1. Mo6IrCu (space group Pm-3): HISS calculated band gap 0.00 eV
2. ZnAsSe2S (space group P-1), in the ZnPSe2S lattice: rVV10 (remark: without LO-TO splitting) highest zone-center phonon 380 cm-1
3. Co2TaSi2 (space group Fmmm): r2SCAN volume 12.4 Å³/atom
4. B2AsSb (space group P-4m2): GW (G₀W₀@HSE06) calculated smallest direct gap 1.593 eV
5. SnHfSi2O8 (space group Cmmm): PBEsol hole mass (harmonic mean over directions) 1.502 m_e, shear modulus (Hill average) 132.3 GPa, Young's modulus (Hill average) 337.3 GPa, Poisson's ratio (Hill average) 0.274, longitudinal speed of sound in a polycrystal 8.003 km/s
6. Ti3ReAu2 (space group P4/mmm): PET-OMat-S (machine-learned potential) (remark: without LO-TO splitting) highest zone-center phonon 298 cm-1
7. Mn2IrIn (space group F-43m): optB88-vdW (remark: not the ground state) magnetic moment 1.88 μB/atom
8. CaIn3Pd4 (space group Im-3m): PET-OMAD-S (machine-learned potential) transverse speed of sound in a polycrystal 1.849 km/s, elastic Debye temperature 238.0 K